CaTlSbBr$_2$Cl$_4$ in C2, #5, ε = +3% along [001], all other strain components zero | WC | theoretical band gap: 2.91 eV
Sc$_2$HfSe$_4$ in Cmmm, #65 | PBEsol+SOC | theoretical band gap: 0.00 eV